Computed values

[SevenNet-l3i5 (machine-learned potential)] ScHfTi2C4 (P2/m): lowest zone-centre optic mode frequency (negative when imaginary) = 148.9 1/cm
[DFT-HSE06] LaY2Cu (P4/mmm) (remark: doubtful: it includes the strain energy of another functional's geometry): formation energy = -0.09 eV per atom
[DFT-PBEsol] Ba2ZrGeO6 (P4/mmm): elastic stiffness constant C33 = 312.0 GPa, elastic stiffness constant C44 = 106.4 GPa, Poisson's ratio from the Hill-averaged bulk and shear moduli = 0.233, longitudinal sound velocity v_l (polycrystalline) = 6.761 km s⁻¹, aggregate shear-wave velocity V_S = 3.989 km s⁻¹, elastic Debye temperature θ_D = 555.1 K
[DFT-HSE06] SnPbSeTe (C2): atomic volume = 31.6 Å³ per atom
[r2SCAN+D3(BJ)-ATM] ZrAuGa (C2/m): calculated bandgap energy = 0.00 eV
[mBEEF] Sc2ZrIn (P4/mmm), +2% biaxial strain in the (001) plane: atomic volume = 23.3 Å³ per atom
[PET-OMat-S+D3(BJ) (machine-learned potential)] As4TeSe3Cl4 (P1): G_H = 10.63 GPa, Hill-averaged Young's modulus = 27.75 GPa, highest zone-center phonon frequency of the computed cell = 263.6 1/cm, Poisson's ratio from the Hill-averaged bulk and shear moduli = 0.305
[AM05] NaZrAsO5 (C2/c): atomic volume = 13.8 Å³ per atom
[DFT-PBEsol] CaGaAlSe2S2 (P21), +1.6% biaxial strain in the (010) plane, other dimensions held (remark: doubtful): one-third of the trace of the high-frequency dielectric tensor = 5.641, static refractive index n(0) averaged over directions = 2.375
[DD-r2SCANH] Li2S (Pnma), -0.5% biaxial strain in the (100) plane: calculated bandgap energy = 5.99 eV
[GAM] ScCd3AlO6 (R3m) (remark: doubtful): one-third of the trace of the high-frequency dielectric tensor = 4.621, static refractive index n(0) averaged over directions = 2.150
[DFT-r2SCAN] ordered Mg0.5Cd0.5S0.5Te0.5 (R3m), -1% biaxial strain in the (0001) plane: a = 4.271 Å, unit-cell parameter c = 21.58 Å, density = 4.330 g/cc, mean distance to the closest neighbouring atom = 2.597 Å, minimum first-shell coordination distance d_min of S = 2.540 Å, longest S–X distance (X = first-shell neighbor) = 2.548 Å
[rVV10] CdBiSbF8 (Cm) (remark: doubtful): hole effective mass m_h* harmonically averaged over directions = 2.450 m_e
[DFT-PBEsol] ordered LiBeP0.5As0.5 (P-6m2): elastic Debye temperature θ_D = 537.7 K
[DFT-r2SCAN] ScKF4 (P4/mmm), on the lattice of ScAgF4: calculated bandgap energy = 5.87 eV
[DFT-PBEsol] TiAuAl (Immm): electron-phonon resistivity at 300 K = 38.5 μΩ cm